First-principles data

Compound	System	Method	Remark	Result
crystalline SiO2 in the α-cristobalite form, (101) face, with 4.9 F atoms/nm²	ligand transfer F* + ZrCl4 → Cl* + ZrFCl3, which hands Cl to a top Si atom (originally bonded to 3 O and 1 F), 1.63 nm² cell	r2SCAN+rVV10	-	r(Cl-Si) at the TS, bond formed 2.25 angstrom; r(Zr-F) at the TS, bond formed 2.14 angstrom; zirconium-chlorine distance in the transition-state geometry, for the bond that breaks 2.65 angstrom; fluorine-silicon distance in the transition-state geometry, for the bond that breaks 1.85 angstrom; lower bound on the imaginary frequency of the first-order saddle point 35 cm-1
otherwise clean Si0.5Ge0.5(001)-2×1, strained to the lattice of Si (−2.0%)	reaction AlCl2* → AlCl* + Cl* (decomposition of an adsorbed fragment; the group's Cl moves to a surface Si atom that is two bonds from its site, and its Al atom bonds to a surface Si atom that is bonded to its site) at the two atoms of one dimer (Si-AlCl2 and Si-Cl), 2.36 nm² cell	r2SCAN+rVV10	one random arrangement of the alloy; the surface rearranged as it relaxed	transition-state interatomic distance of the Cl–Si bond made in the reaction 2.14 angstrom; transition-state interatomic distance of the Al–Si bond made in the reaction 3.06 angstrom; transition-state interatomic distance of the Al–Cl bond broken in the reaction 2.87 angstrom; minimum possible magnitude of the imaginary frequency at the saddle point 32 cm-1